DFT results

According to r2SCAN+SOC, a substitutional Cl impurity at the S site (Cl<sub>S</sub>) in Ti<sub>4</sub>C<sub>2</sub>SSe (P-6m2) (site fraction 1/4) has a substitution energy E<sub>sub</sub> of 1.00 eV.

According to LAK, a substitutional Re impurity at the Si site (Re<sub>Si</sub>) in ilmenite-type magnesium metasilicate (site fraction 1/8) (remark: doubtful: it includes the strain energy of another functional's geometry) has a substitution energy E<sub>sub</sub> of 4.87 eV.